Computed values

Ca2TlN (space group Cmcm) by DFT (r2SCAN) -> formation energy -0.80 eV/atom